First-principles data

| Formula | System | Functional | Interatomic Cl-Sc distance in the activated complex (bond made by the reaction) [Å] | Interatomic Si-F distance in the activated complex (bond made by the reaction) [Å] | Interatomic Si-Cl distance in the activated complex (bond cleaved by the reaction) [Å] | Lower limit of the imaginary vibrational frequency at the transition state [cm⁻¹] |
|---|---|---|---|---|---|---|
| ScF3(100) at its fivefold site | ligand transfer F* + SiHCl(CH3)2 → Cl* + SiHF(CH3)2, which hands Cl to a top Sc atom (originally bonded to 5 F), cell area 1.62 nm² | r²SCAN+rVV10 | 2.51 | 1.87 | 2.48 | 110 |